First-principles data

| Compound | Space group | Case | Functional | Result |
|---|---|---|---|---|
| trigonal S1 Se1 Te4 Zr3 | P3m1, #156 | +2% equibiaxial strain in (0001), other strain components zero | r²SCAN+rVV10 | wavenumber of the lowest-lying optical phonon at the Brillouin zone centre (negative if imaginary) 17.31 cm⁻¹ |
| ScInW2O8 | P-3m1 | at 4 GPa | PBEsol | volume 16.3 A^3/atom |